First-principles data

amorphous In-Ga-Zn-O (In:Ga:Zn = 3:1:1), O atom (bonded to 2 In and 1 Ga; 3.68 Å from the defect) at interstitial H (charge +1; as a hydroxyl; nearest metals In at 2.5 Å, Ga at 2.6 Å, In at 2.7 Å, In at 2.7 Å and In at 2.8 Å)
functional: r2SCAN
remark: not checked against measurements; a learned potential made the glass; without the cell's charged background, about 0.2 eV higher per unit of positive charge; with the core hole its sign may differ
initial-state O 1s binding-energy shift (relative to its element's mean in the defect-free film): -0.10 eV
initial-state O 1s binding-energy shift (relative to the same atom without the defect): 0.11 eV

a-InGaZnO4 model prepared by cooling at 270 K/ps, O atom (bonded to 1 In and 3 Zn; 3.84 Å from the defect) at interstitial H (charge +1; as a hydroxyl; nearest metals Zn at 2.5 Å, Ga at 2.6 Å, In at 2.6 Å, Zn at 2.9 Å and In at 3.1 Å)
functional: r2SCAN
remark: not checked against measurements; a learned potential made the glass; without the cell's charged background, about 0.2 eV higher per unit of positive charge; with the core hole its sign may differ
initial-state O 1s binding-energy shift (relative to its element's mean in the defect-free film): -0.51 eV
initial-state O 1s binding-energy shift (relative to the same atom without the defect): -0.03 eV